Calculated properties

3R-niobium(IV) sulfide, 2D sheet, 1L nanosheet by r2SCAN+D3(BJ) → cleavage energy 0.44 J/m2
δ-gallium monoselenide in P63mc, hexagonal, 2D sheet, 1L nanosheet by PET-OMat-S+D3(BJ) (machine-learned potential) → cleavage energy 0.29 J/m2
SnNb2S6 in C2/m, monoclinic, 2D sheet, 2-layer stack by PBE+D3(BJ) → cleavage energy 0.54 J/m2
MoSeTe in R3m, rhombohedral, 2D sheet, 4-layer stack by PET-OMAD-S+D3(BJ) (machine-learned potential) → cleavage energy 1.03 J/m2